Computed values

the aqueous cleavage of the Si-O bond of Si(GeH3)3-OH (a cluster model of SiGe) by HF with H3O⁺ (3 further explicit waters, etchant at 1 mol/L, its parts already together, associative path) was studied in PBE0-D3(BJ)/SMD//B3LYP-D4 (remark: this method missed its lab check; rough, as its top isn't a saddle), where its Gibbs energy barrier at 25 °C (largest rise from the reactants or any minimum reached first) equals 51.2 kJ/mol and its log10 of the Eyring rate per bond in s⁻¹ (25 °C, 1 mol/L of preassociated etchant) equals 3.8.
Within HSE06 hybrid DFT, the Hf_In–Oᵢ complex in bixbyite In₂O₃ (space group Ia-3) (charge 0, spin 1/2, on the In site with 6 O at a mean 2.19 Å, about C1 symmetry, nucleus: In with 6 O at 2.09 to 2.22 Å, 3.8 Å from the atom with the most spin) (remark: this charge is never the stable one; the isotropic part lacks core polarization) is found to have a principal ¹¹⁵In hyperfine value (smallest in size) of -35.7 MHz, a principal ¹¹⁵In hyperfine value (middle in size) of -44.5 MHz and a principal ¹¹⁵In hyperfine value (largest in size) of -44.7 MHz.